Relaxed structures from a DFT study of Cu substituting for Al at the coincidence interface of NiAl(110) with Ru(0001)

They can include metastable forms and reference structures, such as a clean host or a free molecule. Learned potentials proposed many of the starting structures, and made any amorphous part.

A periodic cell (Al55CuNi56Ru60), relaxed in r2SCAN with the first 31 atoms held:
172
Lattice="0 8.0993 0 -11.4542 -4.0497 0 -1.27 0 22.9982" pbc="T T T"
Ru -9.828 -2.694 18.972
Ru -12.131 -1.323 18.952
Ru -7.493 -1.332 18.971
Ru -9.79 0.001 18.965
Ru -5.289 0.001 19.039
Ru -12.131 1.324 18.952
Ru -7.493 1.334 18.971
Ru -2.93 1.272 18.964
Ru -9.828 2.695 18.972
Ru -5.188 2.766 18.962
Ru -12.036 4.05 19.011
Ru -7.566 4.05 18.987
Ru -5.188 5.334 18.962
Ru -2.93 6.829 18.964
Ru -2.924 4.05 19.089
Al -11.429 -2.161 21.174
Al -8.602 -2.043 21.175
Ni -7.287 0.001 21.225
Ni -4.118 0.001 21.246
Ni -1.669 0.001 21.24
Al -5.777 1.871 21.181
Al -8.602 2.044 21.175
Al -11.429 2.162 21.174
Al -2.874 2.252 21.186
Ni -9.928 4.05 21.223
Ni -4.55 4.05 21.21
Ni -1.196 4.05 21.193
Al -2.874 5.849 21.186
Al -5.777 6.229 21.181
Ni -10.062 0.001 21.402
Ni -7.091 4.05 21.38
Ni -8.769 -2.046 0.238
Ni -5.888 -2.005 0.24
Al -4.444 0.001 0.221
Ni -8.768 2.049 0.238
Ni -5.888 2.008 0.24
Ni -3.03 2.036 0.208
Ni -0.174 2.037 0.207
Al -10.221 4.05 0.204
Al -1.602 4.05 0.22
Ni -3.028 6.066 0.209
Ni -0.176 6.065 0.207
Al -10.205 0.002 0.303
Al -7.328 0.001 0.282
Al -1.607 0.002 0.304
Al -7.317 4.052 0.264
Al -4.45 4.051 0.315
Al -10.199 -2.027 2.272
Al -7.326 -2.024 2.277
Ni -8.762 0.002 2.296
Ni -5.88 0.002 2.267
Ni -3.035 0.002 2.287
Ni -0.165 0.001 2.277
Al -10.199 2.03 2.273
Al -7.325 2.027 2.277
Al -4.454 2.023 2.278
Al -1.6 2.027 2.269
Ni -8.769 4.052 2.252
Ni -5.891 4.052 2.296
Ni -3.015 4.051 2.284
Ni -0.182 4.052 2.28
Al -4.453 6.079 2.278
Al -1.6 6.075 2.27
Ni -11.627 -2.027 4.311
Ni -8.758 -2.019 4.301
Al -10.199 0 4.309
Al -7.315 0 4.309
Al -4.463 0 4.31
Al -1.596 0 4.309
Ni -11.627 2.026 4.311
Ni -8.758 2.02 4.3
Ni -5.889 2.031 4.306
Ni -3.021 2.022 4.316
Al -10.186 4.05 4.297
Al -7.332 4.05 4.303
Al -4.448 4.05 4.312
Al -1.597 4.049 4.303
Ni -5.89 6.069 4.305
Ni -3.02 6.077 4.317
Al -10.189 -2.029 6.331
Al -7.324 -2.024 6.329
Ni -11.626 -0.001 6.313
Ni -8.759 -0.002 6.327
Ni -3.025 -0.002 6.331
Al -10.189 2.027 6.331
Al -7.324 2.022 6.33
Al -4.453 2.019 6.336
Ni -11.612 4.048 6.321
Ni -8.766 4.049 6.33
Ni -5.88 4.048 6.327
Ni -3.016 4.048 6.322
Al -4.454 6.078 6.335
Ni -5.886 -0.001 6.356
Al -1.592 2.047 6.369
Al -1.592 6.049 6.37
Al -10.24 0 8.297
Al -1.581 -0.001 8.298
Al -4.399 4.048 8.318
Al -7.329 4.05 8.309
Ni -11.598 -2.047 8.388
Ni -8.762 -2.035 8.371
Al -7.337 0 8.354
Al -4.43 0.002 8.399
Ni -11.593 2.05 8.389
Ni -8.764 2.037 8.371
Ni -5.882 2.007 8.363
Ni -3.034 2.009 8.383
Al -10.196 4.052 8.384
Cu -1.584 4.052 8.433
Ni -5.88 6.093 8.362
Ni -3.039 6.09 8.382
Ni -8.849 0.002 10.246
Ni -5.884 4.051 10.179
Ni -2.81 0.005 10.34
Al -10.149 -2.208 10.418
Al -7.3 -1.971 10.424
Ni -11.314 0.005 10.425
Ni -5.95 0.002 10.373
Al -4.486 1.917 10.431
Al -7.302 1.975 10.425
Al -10.147 2.216 10.42
Al -1.596 2.303 10.371
Ni -11.826 4.055 10.37
Ni -8.587 4.053 10.386
Ni -3.29 4.053 10.447
Al -1.599 5.805 10.368
Al -4.485 6.188 10.433
Ru -10.497 4.055 12.539
Ru -1.412 4.057 12.504
Ru -10.572 -1.27 12.645
Ru -5.954 -1.348 12.628
Ru -8.192 0.006 12.604
Ru -3.733 0.007 12.616
Ru -10.572 1.28 12.646
Ru -1.379 1.289 12.613
Ru -5.954 1.357 12.629
Ru -8.283 2.734 12.635
Ru -3.64 2.716 12.648
Ru -5.96 4.057 12.631
Ru -8.284 5.375 12.635
Ru -1.377 6.819 12.611
Ru -3.641 5.392 12.651
Ru -9.806 -2.691 14.738
Ru -12.1 -1.348 14.713
Ru -7.506 -1.347 14.74
Ru -9.77 0.004 14.73
Ru -2.922 1.345 14.718
Ru -12.099 1.357 14.713
Ru -7.505 1.356 14.742
Ru -9.808 2.699 14.737
Ru -5.209 2.715 14.729
Ru -7.505 4.055 14.717
Ru -5.209 5.395 14.732
Ru -2.922 6.763 14.717
Ru -5.234 0.005 14.753
Ru -12.07 4.052 14.761
Ru -2.927 4.052 14.777
Ru -3.707 0.002 16.834
Ru -10.542 4.051 16.84
Ru -1.393 4.053 16.813
Ru -5.966 -1.356 16.862
Ru -10.561 -1.338 16.872
Ru -8.256 0 16.877
Ru -10.561 1.34 16.874
Ru -1.388 1.344 16.88
Ru -5.965 1.359 16.862
Ru -8.269 2.704 16.863
Ru -3.671 2.698 16.878
Ru -5.994 4.05 16.885
Ru -8.268 5.398 16.866
Ru -3.67 5.404 16.877
Ru -1.388 6.758 16.879

A periodic cell (Al55CuNi56Ru60), relaxed in r2SCAN with the first 31 atoms held:
172
Lattice="0 8.0993 0 -11.4542 -4.0497 0 -1.27 0 22.9982" pbc="T T T"
Ru -9.828 -2.694 18.972
Ru -12.131 -1.323 18.952
Ru -7.493 -1.332 18.971
Ru -9.79 0.001 18.965
Ru -5.289 0.001 19.039
Ru -12.131 1.324 18.952
Ru -7.493 1.334 18.971
Ru -2.93 1.272 18.964
Ru -9.828 2.695 18.972
Ru -5.188 2.766 18.962
Ru -12.036 4.05 19.011
Ru -7.566 4.05 18.987
Ru -5.188 5.334 18.962
Ru -2.93 6.829 18.964
Ru -2.924 4.05 19.089
Al -11.429 -2.161 21.174
Al -8.602 -2.043 21.175
Ni -7.287 0.001 21.225
Ni -4.118 0.001 21.246
Ni -1.669 0.001 21.24
Al -5.777 1.871 21.181
Al -8.602 2.044 21.175
Al -11.429 2.162 21.174
Al -2.874 2.252 21.186
Ni -9.928 4.05 21.223
Ni -4.55 4.05 21.21
Ni -1.196 4.05 21.193
Al -2.874 5.849 21.186
Al -5.777 6.229 21.181
Ni -10.062 0.001 21.402
Ni -7.091 4.05 21.38
Ni -8.778 -2.046 0.237
Ni -5.899 -2.005 0.24
Al -4.454 0.001 0.221
Ni -8.776 2.049 0.237
Ni -5.899 2.008 0.24
Ni -3.039 2.036 0.21
Ni -0.184 2.037 0.207
Al -10.23 4.05 0.202
Al -1.611 4.05 0.222
Ni -3.038 6.067 0.211
Ni -0.186 6.066 0.207
Al -10.215 0.003 0.303
Al -7.337 0.001 0.282
Al -1.618 0.003 0.304
Al -7.326 4.052 0.263
Al -4.46 4.052 0.316
Ni -8.786 4.052 2.247
Al -10.214 -2.027 2.271
Al -7.347 -2.023 2.28
Ni -8.78 0.002 2.295
Ni -5.9 0.002 2.268
Ni -3.054 0.003 2.288
Ni -0.181 0.002 2.273
Al -10.214 2.031 2.271
Al -7.347 2.027 2.28
Al -4.475 2.024 2.276
Al -1.615 2.028 2.271
Ni -5.914 4.052 2.295
Ni -3.033 4.051 2.289
Ni -0.198 4.052 2.284
Al -4.474 6.08 2.276
Al -1.616 6.075 2.27
Ni -11.64 -2.025 4.312
Ni -8.79 -2.019 4.311
Al -10.219 0 4.312
Al -7.343 0.001 4.308
Al -4.491 0.001 4.312
Al -1.617 0.001 4.306
Ni -11.641 2.025 4.311
Ni -8.791 2.02 4.311
Ni -5.919 2.031 4.307
Ni -3.053 2.024 4.306
Al -10.211 4.05 4.291
Al -7.367 4.05 4.304
Al -4.482 4.051 4.31
Al -1.622 4.05 4.307
Ni -5.92 6.07 4.306
Ni -3.053 6.077 4.306
Al -7.361 -2.02 6.33
Ni -11.657 0 6.325
Ni -8.792 -0.001 6.327
Ni -3.054 -0.001 6.333
Al -7.361 2.02 6.33
Al -4.489 2.022 6.335
Al -1.626 2.028 6.336
Ni -11.645 4.049 6.306
Ni -8.8 4.049 6.315
Ni -5.934 4.049 6.325
Ni -3.05 4.049 6.334
Al -4.489 6.078 6.335
Al -1.626 6.071 6.336
Al -10.226 -2.051 6.368
Ni -5.923 0 6.357
Al -10.226 2.05 6.367
Al -10.234 0 8.295
Al -1.573 0 8.3
Al -4.493 4.05 8.314
Al -7.421 4.052 8.31
Ni -11.682 -1.993 8.393
Ni -8.784 -2.011 8.373
Al -7.384 0.001 8.379
Al -4.476 0.002 8.374
Ni -11.679 1.994 8.393
Ni -8.786 2.015 8.373
Ni -5.936 2.008 8.36
Ni -3.053 2.037 8.383
Cu -10.246 4.052 8.426
Al -1.628 4.052 8.391
Ni -5.934 6.094 8.36
Ni -3.055 6.065 8.383
Ni -5.955 4.052 10.177
Ni -8.954 0.003 10.302
Ni -2.94 0.004 10.28
Al -10.217 -2.275 10.369
Al -7.346 -1.933 10.43
Ni -11.414 0.005 10.376
Ni -5.928 0.003 10.373
Al -7.348 1.939 10.43
Al -4.538 1.96 10.423
Al -1.661 2.242 10.424
Al -10.216 2.283 10.37
Ni -11.954 4.054 10.431
Ni -8.575 4.054 10.424
Ni -3.28 4.052 10.406
Al -1.664 5.865 10.422
Al -4.538 6.145 10.425
Ru -10.48 4.054 12.514
Ru -1.398 4.056 12.526
Ru -10.549 -1.27 12.609
Ru -5.938 -1.347 12.629
Ru -8.165 0.005 12.612
Ru -3.71 0.007 12.617
Ru -10.549 1.279 12.61
Ru -5.939 1.355 12.63
Ru -8.264 2.737 12.641
Ru -3.618 2.711 12.641
Ru -5.938 4.056 12.628
Ru -8.264 5.371 12.641
Ru -3.619 5.396 12.643
Ru -1.35 6.814 12.649
Ru -1.351 1.293 12.651
Ru -9.795 -2.689 14.73
Ru -12.078 -1.346 14.708
Ru -7.494 -1.348 14.745
Ru -9.759 0.005 14.718
Ru -2.912 1.345 14.724
Ru -12.078 1.354 14.708
Ru -7.493 1.357 14.747
Ru -9.796 2.697 14.73
Ru -5.195 2.715 14.728
Ru -7.49 4.055 14.717
Ru -5.195 5.394 14.731
Ru -2.912 6.762 14.722
Ru -5.219 0.005 14.751
Ru -12.057 4.052 14.785
Ru -2.916 4.052 14.771
Ru -3.7 0.001 16.838
Ru -10.529 4.051 16.841
Ru -1.385 4.053 16.811
Ru -5.958 -1.356 16.862
Ru -10.553 -1.337 16.872
Ru -8.252 0 16.876
Ru -10.553 1.339 16.874
Ru -1.381 1.346 16.882
Ru -5.957 1.359 16.863
Ru -8.263 2.704 16.864
Ru -3.664 2.699 16.877
Ru -5.987 4.05 16.885
Ru -8.262 5.398 16.866
Ru -3.663 5.403 16.878
Ru -1.381 6.756 16.881

A periodic cell (Al55CuNi56Ru60), relaxed in r2SCAN with the first 31 atoms held:
172
Lattice="0 8.0993 0 -11.4542 -4.0497 0 -1.27 0 22.9982" pbc="T T T"
Ru -9.828 -2.694 18.972
Ru -12.131 -1.323 18.952
Ru -7.493 -1.332 18.971
Ru -9.79 0.001 18.965
Ru -5.289 0.001 19.039
Ru -12.131 1.324 18.952
Ru -7.493 1.334 18.971
Ru -2.93 1.272 18.964
Ru -9.828 2.695 18.972
Ru -5.188 2.766 18.962
Ru -12.036 4.05 19.011
Ru -7.566 4.05 18.987
Ru -5.188 5.334 18.962
Ru -2.93 6.829 18.964
Ru -2.924 4.05 19.089
Al -11.429 -2.161 21.174
Al -8.602 -2.043 21.175
Ni -7.287 0.001 21.225
Ni -4.118 0.001 21.246
Ni -1.669 0.001 21.24
Al -5.777 1.871 21.181
Al -8.602 2.044 21.175
Al -11.429 2.162 21.174
Al -2.874 2.252 21.186
Ni -9.928 4.05 21.223
Ni -4.55 4.05 21.21
Ni -1.196 4.05 21.193
Al -2.874 5.849 21.186
Al -5.777 6.229 21.181
Ni -10.062 0.001 21.402
Ni -7.091 4.05 21.38
Ni -8.763 -2.046 0.238
Ni -5.884 -2.005 0.239
Al -4.439 0.001 0.219
Ni -8.761 2.049 0.238
Ni -5.884 2.008 0.239
Ni -3.025 2.035 0.208
Ni -0.17 2.037 0.208
Al -10.215 4.05 0.204
Al -1.597 4.05 0.22
Ni -3.023 6.067 0.209
Ni -0.171 6.065 0.208
Al -10.2 0.002 0.304
Al -7.322 0.001 0.281
Al -1.602 0.002 0.304
Al -7.312 4.052 0.264
Al -4.446 4.051 0.315
Al -10.186 -2.027 2.27
Al -7.313 -2.024 2.28
Ni -8.747 0.002 2.295
Ni -5.871 0.002 2.264
Ni -3.028 0.002 2.283
Ni -0.156 0.001 2.28
Al -10.186 2.031 2.27
Al -7.312 2.027 2.28
Al -4.447 2.023 2.277
Al -1.592 2.027 2.27
Ni -8.757 4.052 2.254
Ni -5.883 4.052 2.294
Ni -3.008 4.05 2.287
Ni -0.173 4.052 2.283
Al -4.446 6.079 2.276
Al -1.593 6.075 2.269
Ni -11.608 -2.026 4.3
Ni -8.741 -2.019 4.301
Al -10.178 0 4.305
Al -7.292 0 4.311
Al -4.45 0 4.307
Al -1.586 0 4.307
Ni -11.607 2.026 4.3
Ni -8.742 2.019 4.301
Ni -5.869 2.031 4.318
Ni -3.017 2.022 4.315
Al -10.171 4.05 4.3
Al -7.318 4.049 4.303
Al -4.438 4.05 4.311
Al -1.584 4.05 4.305
Ni -5.869 6.068 4.316
Ni -3.017 6.076 4.315
Al -10.173 -2.029 6.331
Al -7.305 -2.027 6.328
Ni -11.611 -0.001 6.321
Ni -8.728 -0.002 6.322
Ni -3.005 -0.002 6.316
Al -10.173 2.026 6.331
Al -7.306 2.025 6.328
Al -1.573 2.026 6.337
Ni -11.598 4.048 6.328
Ni -8.752 4.049 6.335
Ni -5.861 4.048 6.321
Ni -2.997 4.048 6.329
Al -1.573 6.072 6.337
Ni -5.866 -0.001 6.351
Al -4.429 1.997 6.368
Al -4.429 6.099 6.367
Al -10.17 -0.001 8.29
Al -1.603 -0.001 8.303
Al -7.3 4.05 8.32
Al -4.421 4.048 8.31
Ni -11.599 -2.023 8.394
Ni -8.733 -2.039 8.365
Al -7.281 -0.001 8.354
Cu -4.389 0.002 8.438
Ni -11.595 2.023 8.394
Ni -8.734 2.039 8.365
Ni -5.878 2.022 8.357
Ni -2.971 2.063 8.395
Al -10.177 4.051 8.38
Al -1.562 4.052 8.387
Ni -2.976 6.038 8.393
Ni -5.874 6.075 8.358
Ni -8.814 0 10.244
Ni -5.838 4.048 10.204
Al -10.115 -2.191 10.413
Al -7.277 -1.993 10.423
Ni -11.325 0.004 10.39
Ni -5.986 0.002 10.399
Ni -2.718 0.005 10.399
Al -4.446 1.855 10.391
Al -7.28 1.994 10.425
Al -10.113 2.196 10.413
Al -1.565 2.263 10.42
Ni -11.757 4.053 10.351
Ni -8.583 4.052 10.384
Ni -3.242 4.053 10.407
Al -1.568 5.845 10.417
Al -4.445 6.25 10.393
Ru -10.497 4.055 12.549
Ru -1.414 4.057 12.515
Ru -5.956 -1.352 12.627
Ru -10.582 -1.271 12.64
Ru -8.192 0.007 12.604
Ru -3.742 0.008 12.612
Ru -10.582 1.282 12.641
Ru -1.384 1.281 12.637
Ru -5.955 1.363 12.628
Ru -8.287 2.733 12.636
Ru -3.651 2.717 12.627
Ru -5.973 4.058 12.644
Ru -8.288 5.378 12.635
Ru -3.652 5.392 12.63
Ru -1.383 6.828 12.635
Ru -9.81 -2.689 14.739
Ru -12.102 -1.347 14.717
Ru -7.509 -1.346 14.739
Ru -9.774 0.005 14.723
Ru -2.931 1.348 14.72
Ru -12.102 1.355 14.718
Ru -7.507 1.356 14.742
Ru -9.811 2.697 14.738
Ru -5.211 2.716 14.728
Ru -7.513 4.056 14.722
Ru -5.211 5.394 14.731
Ru -2.931 6.761 14.718
Ru -5.239 0.005 14.755
Ru -12.07 4.053 14.773
Ru -2.931 4.052 14.769
Ru -3.709 0.002 16.833
Ru -10.541 4.051 16.844
Ru -1.398 4.053 16.815
Ru -5.968 -1.356 16.863
Ru -10.563 -1.337 16.872
Ru -8.259 0 16.876
Ru -10.563 1.339 16.874
Ru -1.39 1.345 16.881
Ru -5.966 1.359 16.863
Ru -8.27 2.703 16.864
Ru -3.673 2.699 16.876
Ru -5.996 4.05 16.886
Ru -8.27 5.399 16.866
Ru -3.672 5.404 16.876
Ru -1.391 6.758 16.88

A periodic cell (Al55CuNi56Ru60), relaxed in r2SCAN with the first 31 atoms held:
172
Lattice="0 8.0993 0 -11.4542 -4.0497 0 -1.27 0 22.9982" pbc="T T T"
Ru -9.828 -2.694 18.972
Ru -12.131 -1.323 18.952
Ru -7.493 -1.332 18.971
Ru -9.79 0.001 18.965
Ru -5.289 0.001 19.039
Ru -12.131 1.324 18.952
Ru -7.493 1.334 18.971
Ru -2.93 1.272 18.964
Ru -9.828 2.695 18.972
Ru -5.188 2.766 18.962
Ru -12.036 4.05 19.011
Ru -7.566 4.05 18.987
Ru -5.188 5.334 18.962
Ru -2.93 6.829 18.964
Ru -2.924 4.05 19.089
Al -11.429 -2.161 21.174
Al -8.602 -2.043 21.175
Ni -7.287 0.001 21.225
Ni -4.118 0.001 21.246
Ni -1.669 0.001 21.24
Al -5.777 1.871 21.181
Al -8.602 2.044 21.175
Al -11.429 2.162 21.174
Al -2.874 2.252 21.186
Ni -9.928 4.05 21.223
Ni -4.55 4.05 21.21
Ni -1.196 4.05 21.193
Al -2.874 5.849 21.186
Al -5.777 6.229 21.181
Ni -10.062 0.001 21.402
Ni -7.091 4.05 21.38
Ni -8.773 -2.046 0.238
Ni -5.893 -2.005 0.24
Al -4.451 0.001 0.218
Ni -8.772 2.048 0.238
Ni -5.893 2.009 0.24
Ni -3.034 2.035 0.209
Ni -0.179 2.036 0.207
Al -10.224 4.05 0.2
Al -1.607 4.05 0.223
Ni -3.033 6.068 0.209
Ni -0.181 6.066 0.207
Al -10.211 0.002 0.304
Al -7.332 0.001 0.281
Al -1.612 0.002 0.302
Al -7.322 4.052 0.263
Al -4.453 4.052 0.316
Al -10.207 -2.026 2.271
Al -7.335 -2.023 2.276
Ni -8.769 0.002 2.295
Ni -5.889 0.002 2.268
Ni -3.047 0.002 2.276
Ni -0.171 0.002 2.267
Al -10.207 2.03 2.271
Al -7.334 2.027 2.276
Al -4.463 2.024 2.277
Al -1.608 2.028 2.27
Ni -8.777 4.052 2.251
Ni -5.902 4.052 2.293
Ni -3.024 4.051 2.294
Ni -0.191 4.052 2.289
Al -4.463 6.078 2.277
Al -1.609 6.075 2.27
Ni -11.637 -2.025 4.31
Ni -8.769 -2.017 4.301
Al -10.209 0 4.31
Al -7.324 0.001 4.309
Al -4.481 0 4.303
Al -1.609 0 4.292
Ni -11.637 2.026 4.31
Ni -8.77 2.018 4.3
Ni -5.905 2.034 4.307
Ni -3.035 2.023 4.316
Al -1.61 4.05 4.315
Al -10.194 4.05 4.288
Al -7.349 4.05 4.302
Al -4.463 4.05 4.312
Ni -5.905 6.067 4.305
Ni -3.035 6.077 4.316
Al -10.208 -2.021 6.336
Al -7.342 -2.023 6.334
Ni -11.663 0 6.336
Ni -8.765 -0.001 6.321
Ni -3.077 -0.001 6.283
Al -10.207 2.021 6.335
Al -7.342 2.022 6.334
Al -4.469 2.026 6.338
Ni -11.592 4.049 6.273
Ni -8.792 4.05 6.335
Ni -5.91 4.049 6.316
Ni -3.013 4.048 6.343
Al -4.469 6.072 6.338
Ni -5.898 -0.001 6.365
Al -1.608 1.988 6.369
Al -1.608 6.11 6.37
Cu -1.601 -0.001 8.24
Al -10.216 0 8.296
Al -4.465 4.049 8.316
Al -7.353 4.051 8.309
Ni -11.635 -2.002 8.407
Ni -8.789 -2.047 8.378
Al -7.362 0 8.367
Al -4.406 0.002 8.381
Ni -11.631 2.005 8.407
Ni -8.791 2.048 8.378
Ni -5.899 1.996 8.365
Ni -3.037 2.056 8.4
Al -10.267 4.052 8.377
Al -1.604 4.052 8.401
Ni -3.042 6.043 8.4
Ni -5.897 6.104 8.365
Ni -5.917 4.05 10.187
Ni -8.899 0.002 10.277
Ni -2.856 0.004 10.304
Al -10.181 -2.217 10.416
Al -7.321 -1.956 10.423
Ni -11.388 0.005 10.391
Ni -5.935 0.002 10.362
Al -4.506 1.936 10.427
Al -7.323 1.959 10.424
Al -10.18 2.225 10.416
Al -1.629 2.237 10.415
Ni -11.87 4.055 10.368
Ni -8.604 4.053 10.382
Ni -3.257 4.052 10.41
Al -1.631 5.871 10.413
Al -4.505 6.168 10.429
Ru -10.493 4.054 12.52
Ru -1.405 4.056 12.528
Ru -10.564 -1.267 12.637
Ru -5.945 -1.347 12.624
Ru -8.178 0.006 12.609
Ru -3.718 0.007 12.6
Ru -10.564 1.278 12.638
Ru -1.361 1.29 12.646
Ru -5.944 1.357 12.626
Ru -8.275 2.738 12.633
Ru -3.628 2.716 12.641
Ru -5.95 4.057 12.636
Ru -8.276 5.371 12.633
Ru -3.629 5.393 12.644
Ru -1.361 6.818 12.644
Ru -9.8 -2.691 14.734
Ru -12.089 -1.348 14.717
Ru -7.499 -1.349 14.74
Ru -9.763 0.005 14.729
Ru -5.228 0.005 14.749
Ru -2.919 1.345 14.719
Ru -12.09 1.356 14.717
Ru -7.498 1.357 14.742
Ru -9.801 2.699 14.733
Ru -5.202 2.714 14.728
Ru -7.499 4.055 14.716
Ru -5.202 5.395 14.731
Ru -2.919 6.764 14.717
Ru -12.061 4.052 14.781
Ru -2.922 4.052 14.774
Ru -3.705 0.001 16.835
Ru -10.534 4.051 16.843
Ru -1.391 4.053 16.815
Ru -5.963 -1.355 16.861
Ru -10.556 -1.338 16.873
Ru -8.253 0 16.877
Ru -10.557 1.34 16.875
Ru -1.386 1.345 16.883
Ru -5.961 1.358 16.862
Ru -8.265 2.704 16.863
Ru -3.668 2.698 16.877
Ru -5.991 4.05 16.885
Ru -8.265 5.398 16.865
Ru -3.667 5.404 16.877
Ru -1.386 6.757 16.882

A periodic cell (Al55CuNi56Ru60), relaxed in r2SCAN with the first 31 atoms held:
172
Lattice="0 8.0993 0 -11.4542 -4.0497 0 -1.27 0 22.9982" pbc="T T T"
Ru -9.828 -2.694 18.972
Ru -12.131 -1.323 18.952
Ru -7.493 -1.332 18.971
Ru -9.79 0.001 18.965
Ru -5.289 0.001 19.039
Ru -12.131 1.324 18.952
Ru -7.493 1.334 18.971
Ru -2.93 1.272 18.964
Ru -9.828 2.695 18.972
Ru -5.188 2.766 18.962
Ru -12.036 4.05 19.011
Ru -7.566 4.05 18.987
Ru -5.188 5.334 18.962
Ru -2.93 6.829 18.964
Ru -2.924 4.05 19.089
Al -11.429 -2.161 21.174
Al -8.602 -2.043 21.175
Ni -7.287 0.001 21.225
Ni -4.118 0.001 21.246
Ni -1.669 0.001 21.24
Al -5.777 1.871 21.181
Al -8.602 2.044 21.175
Al -11.429 2.162 21.174
Al -2.874 2.252 21.186
Ni -9.928 4.05 21.223
Ni -4.55 4.05 21.21
Ni -1.196 4.05 21.193
Al -2.874 5.849 21.186
Al -5.777 6.229 21.181
Ni -10.062 0.001 21.402
Ni -7.091 4.05 21.38
Ni -8.772 -2.045 0.237
Ni -5.893 -2.005 0.24
Al -4.448 0.001 0.22
Ni -8.771 2.048 0.237
Ni -5.893 2.009 0.24
Ni -3.033 2.036 0.209
Ni -0.178 2.038 0.207
Al -10.224 4.05 0.205
Al -1.607 4.05 0.219
Ni -3.031 6.068 0.21
Ni -0.18 6.065 0.207
Al -10.209 0.003 0.301
Al -7.33 0.001 0.28
Al -1.61 0.003 0.306
Al -7.322 4.052 0.264
Al -4.454 4.052 0.315
Al -10.204 -2.027 2.272
Al -7.335 -2.024 2.279
Ni -8.767 0.002 2.285
Ni -5.889 0.002 2.268
Ni -3.044 0.002 2.287
Ni -0.171 0.002 2.283
Al -10.203 2.031 2.272
Al -7.335 2.028 2.279
Al -4.464 2.024 2.275
Al -1.605 2.027 2.27
Ni -8.776 4.052 2.257
Ni -5.901 4.052 2.294
Ni -3.023 4.051 2.288
Ni -0.19 4.052 2.274
Al -4.463 6.08 2.275
Al -1.606 6.076 2.27
Ni -11.627 -2.026 4.31
Ni -8.772 -2.019 4.311
Al -10.203 0 4.297
Al -7.321 0.001 4.301
Al -4.478 0.001 4.312
Al -1.604 0.001 4.308
Ni -11.627 2.027 4.31
Ni -8.772 2.02 4.31
Ni -5.9 2.034 4.307
Ni -3.039 2.021 4.307
Al -10.195 4.05 4.303
Al -7.348 4.05 4.305
Al -4.462 4.051 4.309
Al -1.611 4.05 4.3
Ni -5.9 6.067 4.305
Ni -3.039 6.08 4.307
Al -7.339 -2.028 6.332
Ni -11.675 0 6.279
Ni -8.733 -0.001 6.281
Ni -3.047 -0.001 6.328
Al -7.339 2.028 6.333
Al -4.467 2.021 6.34
Al -1.605 2.021 6.34
Ni -11.604 4.049 6.331
Ni -8.798 4.049 6.337
Ni -5.9 4.049 6.317
Ni -3.021 4.049 6.34
Al -4.468 6.078 6.34
Al -1.605 6.079 6.34
Al -10.203 -1.99 6.365
Ni -5.905 0 6.366
Al -10.203 1.99 6.364
Cu -10.21 -0.001 8.236
Al -1.594 -0.001 8.3
Al -4.463 4.049 8.315
Al -7.35 4.051 8.311
Ni -8.771 -2.056 8.388
Ni -11.639 -2.039 8.404
Al -7.4 0.002 8.362
Al -4.444 0.003 8.392
Ni -11.634 2.039 8.404
Ni -5.912 1.997 8.366
Ni -3.022 2.048 8.392
Ni -8.774 2.059 8.388
Al -10.215 4.053 8.393
Al -1.554 4.052 8.383
Ni -5.911 6.106 8.366
Ni -3.026 6.054 8.39
Ni -5.914 4.053 10.189
Ni -8.918 0.006 10.268
Ni -2.859 0.005 10.322
Al -10.172 -2.205 10.408
Al -7.324 -1.95 10.43
Ni -11.376 0.006 10.374
Ni -5.944 0.004 10.361
Al -4.507 1.938 10.424
Al -7.325 1.958 10.431
Al -10.172 2.216 10.411
Al -1.619 2.25 10.42
Ni -11.852 4.055 10.385
Ni -8.601 4.055 10.392
Ni -3.256 4.053 10.403
Al -1.622 5.86 10.417
Al -4.506 6.169 10.426
Ru -10.49 4.055 12.54
Ru -1.402 4.057 12.515
Ru -10.567 -1.269 12.637
Ru -5.946 -1.346 12.624
Ru -8.182 0.005 12.591
Ru -3.723 0.007 12.619
Ru -10.567 1.28 12.639
Ru -1.365 1.288 12.644
Ru -5.946 1.356 12.626
Ru -8.276 2.738 12.636
Ru -3.628 2.715 12.64
Ru -5.952 4.057 12.636
Ru -8.277 5.371 12.637
Ru -3.63 5.394 12.643
Ru -1.364 6.821 12.641
Ru -9.801 -2.688 14.735
Ru -12.091 -1.346 14.716
Ru -7.5 -1.347 14.738
Ru -9.763 0.005 14.725
Ru -2.92 1.346 14.723
Ru -12.091 1.355 14.716
Ru -7.499 1.356 14.74
Ru -9.802 2.697 14.735
Ru -5.203 2.715 14.727
Ru -7.5 4.055 14.718
Ru -5.203 5.395 14.731
Ru -2.92 6.762 14.721
Ru -5.228 0.005 14.751
Ru -12.063 4.053 14.78
Ru -2.923 4.052 14.773
Ru -3.705 0.002 16.837
Ru -10.535 4.051 16.843
Ru -1.392 4.053 16.814
Ru -5.964 -1.355 16.861
Ru -10.557 -1.337 16.873
Ru -8.254 0 16.876
Ru -10.557 1.339 16.875
Ru -1.386 1.345 16.882
Ru -5.962 1.359 16.861
Ru -8.266 2.703 16.864
Ru -3.668 2.699 16.878
Ru -5.991 4.05 16.885
Ru -8.265 5.399 16.866
Ru -3.668 5.404 16.878
Ru -1.386 6.757 16.881
